Computed values

| Crystal | Symmetry | Functional | Volume per atom [A^3/atom] |
|---|---|---|---|
| Al2In4AsSb5 | P3m1 | HSE06 | 32.0 |
| Na2Cs2SeTe | P4mm | SevenNet-0 (machine-learned potential) | 37.8 |